GaCrMo2O8 in Cmm2 / r2SCAN+U / free energy of adsorbed OH 0.11 eV / overpotential of oxygen evolution 1.48 V / free energy of the step from OH to O 0.71 eV / distance from 1.6 eV of the free energy of the step from OH to O 0.89 eV
LaMoO4 in P21/c, face: (0 1 0) / r2SCAN+U / free energy of adsorbed OH -0.65 eV
CrVO3 in R32, No. 155 / r2SCAN+U / free energy of adsorbed OH 0.33 eV / overpotential of oxygen evolution 0.53 V / free energy of the step from OH to O 1.17 eV
CrNbMo2O10 in Pmn21, No. 31 / r2SCAN+U / free energy of adsorbed OH 1.22 eV / overpotential of oxygen evolution 0.71 V / free energy of the step from OH to O 1.08 eV
ZnMnAs2O7 in P21/c, No. 14 / r2SCAN+U / free energy of adsorbed OH 1.20 eV / overpotential of oxygen evolution 0.90 V / free energy of the step from OH to O 2.13 eV
YCrWO6 in Pna21 / r2SCAN meta-GGA / free energy of adsorbed OH 1.05 eV
Fe2RhBO6 in Pna21 / r2SCAN+U / free energy of adsorbed OH 0.39 eV / overpotential of oxygen evolution 0.29 V / free energy of the step from OH to O 1.52 eV
Ni3CoO4 in Cmmm, No. 65 / r2SCAN+U / free energy of adsorbed OH 1.39 eV / overpotential of oxygen evolution 0.59 V / free energy of the step from OH to O 1.82 eV / distance from 1.6 eV of the free energy of the step from OH to O 0.22 eV